trigonal Si11C (space group P3m1, no. 156), Ge-on-C substitution, 1 in 4 by r²SCAN+SOC -> density of states within about 0.4 eV of the Fermi level 0.070 states/eV per atom
hexagonal Mo2Ir3Rh3 (space group P-6m2, no. 187), Pt-on-Ir substitution, 1 in 9 by PBEsol -> density of states within about 0.4 eV of the Fermi level 0.756 states/eV per atom